Simulation summary

Calculations on GaNiIr2 (Fm-3m) with r²SCAN yield a formation energy from the elements of -0.2 eV per atom.